compound	space group	system	theory	remark	result	measured
ordered AgTa0.5Nb0.5O3	Amm2	-	revPBE	doubtful	hole mass (harmonic mean over directions) 2.050 m_e	-
B4N3P	Amm2	-	PBEsol	doubtful: the gap is so narrow that the bands may be inverted	hole mass (harmonic mean over directions) 0.259 m_e	-
tetragonal CaTiO3	I4/mcm	-1% uniaxial strain along [110]	GLLB-SC	doubtful	hole mass (harmonic mean over directions) 2.430 m_e	-
ordered Hf0.75Ti0.25O2	Immm	+1.5% [100] uniaxial strain	PBEsol	-	hole mass (harmonic mean over directions) 1.919 m_e; energy relative to the unstrained cell 3.049 meV/atom; uniaxial stress, positive in tension 5.625 GPa	-
ordered ZrCoP0.5Sb0.5	R3m	-	PBEsol	doubtful	hole mass (harmonic mean over directions) 1.154 m_e	-
SiO2	P6222	+1.2% shear strain between [0001] and [11-20]	PBEsol	doubtful	hole mass (harmonic mean over directions) 2.401 m_e	-
GaN	-	+3% (0001) biaxial strain, out-of-plane dimension fixed	PBEsol	-	hole mass (harmonic mean over directions) 0.333 m_e; energy relative to the unstrained cell 27.69 meV/atom; mean in-plane stress, positive in tension 12.33 GPa	unstrained GaN (wurtzite, P63mc): hole mass = 0.8 m_e
K2NiF4-type Rb2ZnF4	I4/mmm	-	PBEsol	doubtful	hole mass (harmonic mean over directions) 1.234 m_e	-
CdPbSe2	P3m1	-	r2SCAN+SOC	doubtful	hole mass (harmonic mean over directions) 0.456 m_e	-
ScPbSbBr2	P-6m2	-	LAK	-	hole mass (harmonic mean over directions) 2.127 m_e	-
GeSiO4	P63	at 9 GPa	PBE	-	hole mass (harmonic mean over directions) 1.986 m_e	-
Na2H2OSe	Pm	-	LDA	doubtful	hole mass (harmonic mean over directions) 0.922 m_e	-
Sr2TiSnO6	I4/m	(001) biaxial strain, ε = +2.4%	PBE	doubtful	hole mass (harmonic mean over directions) 1.641 m_e	-
B2NAs	P-6m2	-	mBJ	-	hole mass (harmonic mean over directions) 0.143 m_e	-
ZrO2	Pca21	-3% biaxial strain in the (001) plane, other dimensions held	PBEsol	doubtful	hole mass (harmonic mean over directions) 1.450 m_e	-
ordered Mo0.75W0.25S2	P-6m2	-	optB88-vdW	-	hole mass (harmonic mean over directions) 0.798 m_e	-
GeC2O6	C222	-	PBE+U	doubtful	hole mass (harmonic mean over directions) 2.205 m_e	-
Sc3In3AlN7	Cm	-	mBJ	-	hole mass (harmonic mean over directions) 0.835 m_e	-
SiGeN2O	P21	-	PBEsol	doubtful	hole mass (harmonic mean over directions) 1.974 m_e	-
Mg3ZnO4	C2/m	+2.25% shear strain between [100] and [010]	PBEsol	-	hole mass (harmonic mean over directions) 1.211 m_e; energy relative to the unstrained cell 1.349 meV/atom; shear stress 2.037 GPa	-
cubic perovskite TlMnF3	-	+0.75% [001] uniaxial strain	PBE	doubtful	hole mass (harmonic mean over directions) 3.382 m_e	-
Ag5Ti2F13	C2/m	+1.5% biaxial strain in the (001) plane	PBEsol	doubtful	hole mass (harmonic mean over directions) 4.865 m_e	-
Pb2BiTaO6	Pmm2	-	r2SCAN+rVV10	doubtful	hole mass (harmonic mean over directions) 1.367 m_e	-
ordered PbHf0.5Ti0.5O3	P4mm	-	PBE+U	-	hole mass (harmonic mean over directions) 0.578 m_e; energy relative to the P4/mmm structure -25.87 meV/atom	-